First-principles data

Formula  Symmetry  Theory  Theoretical band-gap energy [eV]
ordered Nb0.5Ta0.5Si0.5Ge0.5  Pmmm  GGA-PBEsol  0.0